With r2SCAN, we obtain for Li3Y2ScSe6 (C2/m) an out-of-plane hole effective mass (⊥ ab) of 0.40 mₑ, an effective mass of holes in the b direction of 1.6 mₑ and a hole effective mass along a of 1.6 mₑ. Calculations on Ga₂Cs₂As₂O₇ (Imm2, No. 44) with r²SCAN+SOC yield a SOC-induced valence-band spin splitting of 1 meV, a k-linear spin-splitting coefficient of the valence band of 0.05 eV Å and a spin splitting of the conduction band of 0.00 meV. Calculations on HgH₂F₃ (P2₁/m, No. 11) with r²SCAN+rVV10 yield a colour parameter L* of 66, an a* of -5, a color parameter b* of 14 and a colour coordinate C* (CIELAB) of 15. Calculations on Ni₂MgLa₂ (Immm, No. 71) with r2SCAN yield a reflectivity (450 nm) of 59 %, a reflectivity (550 nm) of 55 %, a reflectivity (633 nm) of 57 % and a reflectivity (650 nm) of 58 %. Calculations on PdNb₄Ta₅ (P4/mmm, No. 123) with r2SCAN yield a single-crystal elastic constant C11 of 276 GPa, a single-crystal elastic constant C12 of 160 GPa, a single-crystal elastic constant C13 of 152 GPa, a single-crystal elastic constant C33 of 271 GPa, a single-crystal elastic constant C44 of 44.8 GPa and a single-crystal elastic constant C66 of 55.3 GPa. Calculations on Hf(Se2O5)(SeO4) (Cc) with r2SCAN yield a bulk modulus B of 49 GPa. Calculations on KAu(IO3)4 (P1) with r2SCAN yield an electron effective mass m* of 6.80 mₑ. With r2SCAN, we obtain for PtNi₁₂Fe₃ (P4/mmm, No. 123) a modulus of the Fe atomic spin moment with SO coupling of 3.17 Bohr magnetons, a modulus of the Ni atomic spin moment with SO coupling of 0.83 Bohr magnetons, a modulus of the Pt atomic spin moment with SO coupling of 0.28 Bohr magnetons and a total spin magnetic moment with spin-orbit coupling of 18.63 μB per formula unit. With r2SCAN, we obtain for Sc5Ru6Sn (Cmmm) a reflectivity (450 nm) of 43 %, a reflectivity (550 nm) of 41 %, a reflectivity (633 nm) of 36 % and a reflectivity (650 nm) of 35 %. With r²SCAN+rVV10, we obtain for Na₆I₅Cl (C2/m, No. 12) a computed band gap Eg of 4.30 eV. Calculations on Ru₂ScSr₆O₁₂ (C2/m, No. 12) with r2SCAN yield a logarithmic derivative of the magnetic moment with respect to volume of 0.07 and a bulk modulus of 132 GPa. With r2SCAN, we obtain for Fe₂Zr₃Sc₂ (C2/m, No. 12) (remark: metallic, and in good metals electrons carry most of the heat) a K/G of 2.38, a longitudinal sound velocity of 4.87 km s⁻¹, a shear wave velocity of 2.52 km s⁻¹, an average speed of sound of 2.83 km s⁻¹, a θD of 311 K and a κph,min of 0.75 W m⁻¹ K⁻¹. With r²SCAN+rVV10 shifted to the HSE06 gap, we obtain for C₁₀H₁₂F₆O₆ (P2₁/c, No. 14) a direct-transition absorption onset at α = 1 × 10⁴ cm⁻¹ of 7.26 eV, a computed offset of the absorption onset above the band gap of 0.04 eV, a direct-transition absorption onset at α = 10 × 10⁴ cm⁻¹ of 7.49 eV, a direct absorption coefficient at 589 nm of 0.00 per μm and an ideal solar conversion efficiency of a 0.5 micron thick PV cell without phonon-assisted absorption of 0.0 %. With r2SCAN, we obtain for Ca2Pd3Sn (R-3m) a product of resistivity and electron mean free path along the least favourable axis of 29.5 ×10⁻¹⁶ Ω m². With r²SCAN+rVV10 shifted to the HSE06 gap, we obtain for C10H8CdN2O2S2 (P21/c) a direct-transition absorption onset at α = 1 × 10⁴ cm⁻¹ of 3.35 eV, a computed offset of the absorption onset above the band gap of 0.32 eV, a direct-transition absorption onset at α = 10 × 10⁴ cm⁻¹ of 3.75 eV, a direct absorption coefficient at 589 nm of 0.00 per μm and an ideal solar conversion efficiency of a 0.5 micron thick PV cell without phonon-assisted absorption of 1.8 %. With r2SCAN, we obtain for LaSO₄Cl (P2₁/c, No. 14) a shear modulus of 24.8 GPa, a Young's modulus of elasticity of 64.4 GPa, a Poisson ratio of 0.30, a theoretical density of 4.09 g/cm^3, a bulk modulus of 52.4 GPa and an elastic anisotropy (universal index) of 0.27. Calculations on Rh₆YbP₄ (P6̄, No. 174) with r2SCAN yield an electronic density of states N(EF) with SO coupling of 1.23 per eV per atom. Calculations on Li8Sb2Se (Immm) with r2SCAN yield an energy separation ΔE to the next valence band of 0.16 eV. With r2SCAN, we obtain for Au₄Mg₃Y (P4/mmm, No. 123) a colour parameter L* of 91, an a* of -1, a color parameter b* of 7 and a colour coordinate C* (CIELAB) of 7. With HSE06, we obtain for In₃BiS₄ (Cc, No. 9) a computed band gap Eg of 1.20 eV. With r2SCAN, we obtain for Al₆NbHf (P4/mmm, No. 123) an unscreened free-electron (Drude) plasma energy of 3.00 eV, a minimum unscreened plasma energy over polarizations of 2.56 eV, a ħω of the lowest plasmon of 17.17 eV, a fraction of incident sunlight absorbed by an opaque specimen of 48 %, a daylight transmittance of a 10 nm film of 18 % and a spectral extent of optical hyperbolicity of 0.00 eV. With r²SCAN+rVV10, we obtain for CsTlY2Se4 (P-6m2) a me* (DOS) of 2.4 mₑ, an effective conduction band density of states (300 K) of 9.2e+19 per cm³, an energy distance from the lowest conduction band to the next of 0.24 eV, an effective mass of a hole (m*h) of 0.71 mₑ, a hole DOS mass mdh of 1.0 mₑ and an effective density of states for holes at T = 300 K of 2.6e+19 per cm³. Calculations on Sn₃Rh₂NiSc₃ (P6̄2m, No. 189) with r2SCAN yield a σ_abs/V for a small spherical nanoparticle in water at λ = 400–700 nm of 12 μm²/μm³ and a σ_abs/V for a small spherical nanoparticle in water at λ = 700–1350 nm of 4.5 μm²/μm³. With r²SCAN shifted to the HSE06 gap, we obtain for ordered Rb₀.₅Li₀.₅NdMo₂O₈ (C2/c, No. 15) a refractive index extrapolated to infinite wavelength of 2.03, an ε_inf of 4.14, an optical constant n at 589 nm of 2.08, an optical birefringence (λ → ∞) of 0.037, a double refraction for 589 nm light of 0.040 and an Abbe value of 29.